crystal, space group, system, method, remark, result
tetragonal LaRuIrP₂, "P4/nmm, tetragonal", "neutral H at an interstitial site, 30-atom supercell", GGA-PBEsol, -, density of states N(E) averaged over approximately EF ± 0.4 eV 0.372 states/eV per atom
triclinic Ca₄Mg₆Zn₃In, "P1, triclinic", -, r²SCAN, -, density of states N(E) averaged over approximately EF ± 0.4 eV 0.507 states/eV per atom; alloy formation enthalpy from the C2/m parent compounds Ca₂Mg₃Zn₂ and Ca₂Mg₃In₂ 4.204 meV atom⁻¹
tetragonal IrCoNi₄Al₆, "I4mm, tetragonal", "neutral Co-on-Ni antisite defect (site 1 of 4), 24-atom supercell", GGA-PBEsol, -, density of states N(E) averaged over approximately EF ± 0.4 eV 0.500 states/eV per atom; spin polarization around the Fermi energy 0.29 %; net spin magnetization integrated over the cell 0.206 Bohr magnetons; maximum local spin moment 0.106 Bohr magnetons
L12 PdCu3, Pm-3m, -, optB88-vdW, -, density of states N(E) averaged over approximately EF ± 0.4 eV 0.374 states/eV per atom
hexagonal Cu₃Sn, "P6₃/mmc, hexagonal", "Ni substituting for Sn, on 1 of 6 sublattice sites", HSE, -, density of states N(E) averaged over approximately EF ± 0.4 eV 0.248 states/eV per atom
monoclinic Ta₁₁MoIr₁₂, "Cm, monoclinic", -, vdW-DF-cx, -, density of states N(E) averaged over approximately EF ± 0.4 eV 0.745 states/eV per atom
monoclinic InAl₅N₄P₂, "Cm, monoclinic", "Fe substituting for Al (site 3 of 5), on 1 of 15 sublattice sites", HSE, -, density of states N(E) averaged over approximately EF ± 0.4 eV 0.038 states/eV per atom; spin polarization around the Fermi energy 0.08 %; net spin magnetization integrated over the cell 3.502 Bohr magnetons; maximum local spin moment 3.327 Bohr magnetons
tetragonal ZrTi₂Nb₂N₅, "I4mm, tetragonal", "As substituting for N (next to 5 Ti and 1 Zr), on 1 of 25 sublattice sites", GGA-PBEsol, -, density of states N(E) averaged over approximately EF ± 0.4 eV 0.382 states/eV per atom
triclinic Sn₈Ge₇Si, "P1, triclinic", "Pb substituting for Sn (site 3 of 8), on 1 of 16 sublattice sites", r²SCAN, -, density of states N(E) averaged over approximately EF ± 0.4 eV 0.103 states/eV per atom
monoclinic Ti₂Nb₂Ge₇Si, "C2, monoclinic", "neutral Nb vacancy (next to 8 Ge and 2 Si), 24-atom supercell", r²SCAN, -, density of states N(E) averaged over approximately EF ± 0.4 eV 0.350 states/eV per atom
tetragonal TiNbRu₂, "P4/mmm, tetragonal", -, HSE, -, density of states N(E) averaged over approximately EF ± 0.4 eV 0.591 states/eV per atom
tetragonal TiV, "P4/nmm, tetragonal", "Hf substituting for Ti, on 1 of 16 sublattice sites", HSE, -, density of states N(E) averaged over approximately EF ± 0.4 eV 0.920 states/eV per atom
tetragonal Hf₄GeSi, "P4/mcc, tetragonal", -, TM, doubtful, density of states N(E) averaged over approximately EF ± 0.4 eV 0.415 states/eV per atom
V4MoCr3, Pmmm, "Mn substituting for Cr (14-fold site), 1 in 12", vdW-DF2, -, density of states N(E) averaged over approximately EF ± 0.4 eV 0.924 states/eV per atom
MoP, P63/mmc, "neutral P interstitial, under +1% of biaxial strain in the (0001) plane, 36-atom cell", optB88-vdW, -, density of states N(E) averaged over approximately EF ± 0.4 eV 0.405 states/eV per atom
monoclinic Nb₆Mo₅Ge, "C2/m, monoclinic", "W substituting for Mo (site 3 of 3), on 1 of 10 sublattice sites", GGA-PBEsol, -, density of states N(E) averaged over approximately EF ± 0.4 eV 0.628 states/eV per atom
monoclinic Sc₄Sb₂AsTe, "P2/m, monoclinic", -, rev-vdW-DF2, -, density of states N(E) averaged over approximately EF ± 0.4 eV 0.367 states/eV per atom
SrCaNi4Sn2, P-6m2, "neutral Ca vacancy, 32-atom cell", rev-vdW-DF2, -, density of states N(E) averaged over approximately EF ± 0.4 eV 0.690 states/eV per atom
trigonal RhZn₁₅, "P312, trigonal", -, HSE, -, density of states N(E) averaged over approximately EF ± 0.4 eV 0.197 states/eV per atom
cubic Fe₁₁Si₅, "Pm3̄m, cubic", "Pt substituting for Fe (next to 3 Fe and 5 Si), on 1 of 22 sublattice sites", HSE, "doubtful: the cells may differ in a second way, such as a distortion that only some of them made, so their differences needn't come from the stated change", density of states N(E) averaged over approximately EF ± 0.4 eV 0.294 states/eV per atom; spin polarization around the Fermi energy -22.62 %; net spin magnetization integrated over the cell 55.07 Bohr magnetons
trigonal TiPt₂S₂Se₄, "P3̄m1, trigonal", "Cl substituting for Se (site 1 of 2), on 1 of 16 sublattice sites", v2-sregTM, -, density of states N(E) averaged over approximately EF ± 0.4 eV 0.383 states/eV per atom
trigonal NbS, "P3̄m1, trigonal", "Sn substituting for Nb, on 1 of 18 sublattice sites", r2SCAN+D3(BJ)-ATM+SOC, -, density of states N(E) averaged over approximately EF ± 0.4 eV 0.557 states/eV per atom
MnCu3Al4, P4/mmm, -, r²SCAN, -, density of states N(E) averaged over approximately EF ± 0.4 eV 0.273 states/eV per atom; spin polarization around the Fermi energy -16.81 %; maximum local spin moment 3.078 Bohr magnetons
monoclinic SrPt₂As₂, "P2₁/c, monoclinic", -, DFT-LDA, -, density of states N(E) averaged over approximately EF ± 0.4 eV 0.467 states/eV per atom
tetragonal Rb₂KPdF₆, "I4/m, tetragonal", "neutral K-on-Rb antisite defect, 30-atom supercell", r2SCAN+SOC, -, density of states N(E) averaged over approximately EF ± 0.4 eV 0.286 states/eV per atom
Ti4SiC2S, P-6m2, -, GGA-PBEsol, -, density of states N(E) averaged over approximately EF ± 0.4 eV 0.340 states/eV per atom
orthorhombic CaMg₅Pt₆, "Cmmm, orthorhombic", -, HSE, -, density of states N(E) averaged over approximately EF ± 0.4 eV 0.190 states/eV per atom
AuCu3-type UTl₃, -, "Y substituting for U, on 1 of 8 sublattice sites", r²SCAN, -, density of states N(E) averaged over approximately EF ± 0.4 eV 0.758 states/eV per atom; spin polarization around the Fermi energy 5.81 %; net spin magnetization integrated over the cell 0.782 Bohr magnetons; maximum local spin moment 2.689 Bohr magnetons
hexagonal Ti₃Se₄, "P6₃/m, hexagonal", "C substituting for Se (6-fold site), on 1 of 16 sublattice sites", GGA-PBEsol, "doubtful: the average over energy may be far from the value at the Fermi level itself, and can even change the other way", density of states N(E) averaged over approximately EF ± 0.4 eV 0.592 states/eV per atom
tetragonal Sc₄AgZn, "P4/mmm, tetragonal", "Al substituting for Zn, on 1 of 4 sublattice sites", DFT-LDA, -, density of states N(E) averaged over approximately EF ± 0.4 eV 1.382 states/eV per atom
trigonal Mg₃LaAl₈, "P3m1, trigonal", "Ge substituting for Al (site 1 of 4), 4.17% Ge substitution", GGA-PBEsol, -, density of states N(E) averaged over approximately EF ± 0.4 eV 0.430 states/eV per atom
orthorhombic Ni₅Al, "Cmmm, orthorhombic", "Pt substituting for Ni (site 2 of 3), on 1 of 30 sublattice sites", HSE, "doubtful: the cells may be in different spin or electronic states, so their differences needn't come from the stated change", density of states N(E) averaged over approximately EF ± 0.4 eV 0.250 states/eV per atom; spin polarization around the Fermi energy -8.93 %; net spin magnetization integrated over the cell 18.32 Bohr magnetons; maximum local spin moment 0.881 Bohr magnetons